First-principles data

Calculations on trigonal ZrHf3O2Te2 [P3m1, No. 156] (in the Hf3ZrC2Te2 lattice) with GGA-PBEsol yield a bulk modulus B of 129 GPa.